First-principles data

orthorhombic BiPdBaSb (Cmcm) by r²SCAN (remark: doubtful: it includes the strain energy of another functional's geometry) → energy of formation -0.8 eV per atom
AuAlClBr3, I substituting for Br (site 2 of 3) in a sheet, 1 in 18 by r²SCAN (remark: doubtful) → electron affinity 3.3 eV
SrRuGe3 (P63/mmc), (11-20) surface, 6.1 Å film by HSE (remark: doubtful: it includes the strain energy of another functional's geometry) → surface energy 0.8 J/m²
tetragonal Bi5Ba8Te (I-4) by r2SCAN+rVV10 → density of states within about 0.4 eV of the Fermi level 0.705 states/eV per atom